Simulation summary

We ran r²SCAN on a-Mg₅₆Cu₂₃P₂₁ (remark: a learned potential made the glass; the alloy has partly unmixed) and found that its specific heat capacity in the harmonic approximation at 100 K is 0.390 kJ/(kg K), its specific heat capacity in the harmonic approximation at 150 K is 0.523 kJ/(kg K), its specific heat capacity in the harmonic approximation at 200 K is 0.594 kJ/(kg K), its specific heat capacity in the harmonic approximation at 250 K is 0.633 kJ/(kg K), its specific heat capacity in the harmonic approximation at 300 K is 0.657 kJ/(kg K) and its specific heat capacity in the harmonic approximation at 400 K is 0.682 kJ/(kg K).

When amorphous Sb20Ge18Se62 is calculated with r2SCAN+rVV10 (remark: a learned potential made the glass), the specific heat capacity in the harmonic approximation at 500 K is 0.284 kJ/(kg K) and the specific heat capacity in the harmonic approximation at 600 K is 0.285 kJ/(kg K).

When non-crystalline As₃₆Ge₂₈S₃₆ is calculated with r2SCAN+rVV10 (remark: a learned potential made the glass), the specific heat capacity in the harmonic approximation at 500 K is 0.410 kJ/(kg K) and the specific heat capacity in the harmonic approximation at 600 K is 0.414 kJ/(kg K).

When non-crystalline 70La₂O₃–30Ta₂O₅ (mol%) is calculated with r2SCAN+rVV10 (remark: a learned potential made the glass), the specific heat capacity in the harmonic approximation at 100 K is 0.153 kJ/(kg K), the specific heat capacity in the harmonic approximation at 150 K is 0.216 kJ/(kg K), the specific heat capacity in the harmonic approximation at 200 K is 0.260 kJ/(kg K), the specific heat capacity in the harmonic approximation at 250 K is 0.291 kJ/(kg K), the specific heat capacity in the harmonic approximation at 300 K is 0.313 kJ/(kg K) and the specific heat capacity in the harmonic approximation at 400 K is 0.340 kJ/(kg K).

When amorphous Hf74Si26 oxynitride with 11% N is calculated with r2SCAN+rVV10 (remark: a learned potential made the glass), the specific heat capacity in the harmonic approximation at 500 K is 0.368 kJ/(kg K) and the specific heat capacity in the harmonic approximation at 600 K is 0.383 kJ/(kg K).

We ran r2SCAN+rVV10 on non-crystalline 50.4Bi₂O₃–49.6WO₃ (mol%) (remark: a learned potential made the glass; the cells have voids) and found that its specific heat capacity in the harmonic approximation at 100 K is 0.137 kJ/(kg K), its specific heat capacity in the harmonic approximation at 150 K is 0.181 kJ/(kg K), its specific heat capacity in the harmonic approximation at 200 K is 0.213 kJ/(kg K), its specific heat capacity in the harmonic approximation at 250 K is 0.236 kJ/(kg K), its specific heat capacity in the harmonic approximation at 300 K is 0.254 kJ/(kg K) and its specific heat capacity in the harmonic approximation at 400 K is 0.276 kJ/(kg K).

When non-crystalline 68.4TiO₂–15HfO₂–7Nb₂O₅–9.6SiO₂ (mol%) is calculated with r2SCAN+rVV10 (remark: a learned potential made the glass), the specific heat capacity in the harmonic approximation at 100 K is 0.197 kJ/(kg K), the specific heat capacity in the harmonic approximation at 150 K is 0.314 kJ/(kg K), the specific heat capacity in the harmonic approximation at 200 K is 0.408 kJ/(kg K), the specific heat capacity in the harmonic approximation at 250 K is 0.479 kJ/(kg K), the specific heat capacity in the harmonic approximation at 300 K is 0.532 kJ/(kg K) and the specific heat capacity in the harmonic approximation at 400 K is 0.603 kJ/(kg K).

When amorphous Al85Si15 oxynitride with 50% N is calculated with r2SCAN+rVV10 (remark: a learned potential made the glass), the specific heat capacity in the harmonic approximation at 100 K is 0.199 kJ/(kg K), the specific heat capacity in the harmonic approximation at 150 K is 0.368 kJ/(kg K), the specific heat capacity in the harmonic approximation at 200 K is 0.523 kJ/(kg K), the specific heat capacity in the harmonic approximation at 250 K is 0.654 kJ/(kg K), the specific heat capacity in the harmonic approximation at 300 K is 0.760 kJ/(kg K) and the specific heat capacity in the harmonic approximation at 400 K is 0.908 kJ/(kg K).

We ran r2SCAN+rVV10 on non-crystalline Si₂₄Se₅₀Te₂₆ (remark: a learned potential made the glass) and found that its specific heat capacity in the harmonic approximation at 500 K is 0.303 kJ/(kg K) and its specific heat capacity in the harmonic approximation at 600 K is 0.306 kJ/(kg K).

When non-crystalline Si₀.₆₂B₀.₂₈Ca₀.₁O₀.₅₇₃N₀.₇₉₁ is calculated with r2SCAN+rVV10 (remark: a learned potential made the glass), the specific heat capacity in the harmonic approximation at 100 K is 0.222 kJ/(kg K), the specific heat capacity in the harmonic approximation at 150 K is 0.374 kJ/(kg K), the specific heat capacity in the harmonic approximation at 200 K is 0.512 kJ/(kg K), the specific heat capacity in the harmonic approximation at 250 K is 0.632 kJ/(kg K), the specific heat capacity in the harmonic approximation at 300 K is 0.734 kJ/(kg K) and the specific heat capacity in the harmonic approximation at 400 K is 0.893 kJ/(kg K).

We ran r²SCAN on a-Co₇₇Ta₁₄P₉ (remark: a learned potential made the glass; some cells are partly ordered) and found that its specific heat capacity in the harmonic approximation at 500 K is 0.329 kJ/(kg K) and its specific heat capacity in the harmonic approximation at 600 K is 0.332 kJ/(kg K).

We ran r2SCAN+rVV10 on non-crystalline SiO₁.₃₃₃N₀.₄₄₄ (remark: a learned potential made the glass; the cells have voids) and found that its specific heat capacity in the harmonic approximation at 500 K is 0.966 kJ/(kg K) and its specific heat capacity in the harmonic approximation at 600 K is 1.03 kJ/(kg K).